First-principles data

Calculations on Y2ScAg3O6 in C2/m with MACE-MPA-0 (machine-learned potential) yield a lowest zone-center optical phonon frequency (negative if imaginary) of 38.58 cm-1.

Calculations on BAsO4 in F-43m with GGA-PBEsol yield a lowest zone-center optical phonon frequency (negative if imaginary) of -209.5 cm-1, a mean high-frequency relative permittivity of 2.557, a long-wavelength refractive index n∞ averaged over polarisation directions of 1.599 and a ne − no of 0.000. When BAsO4 (tetragonal, I-4) is measured, the refractive index is 1.68 (at 589 nm).

With rVV10, we obtain for Sn2CdO2Cl2 in C2/m, #12 a lowest zone-center optical phonon frequency (negative if imaginary) of 60.16 cm-1.

With CHGNet 0.3.0 (machine-learned potential), we obtain for D022 TaPd3 (+3% (001) biaxial strain, out-of-plane dimension fixed) a lowest zone-center optical phonon frequency (negative if imaginary) of 14.70 cm-1.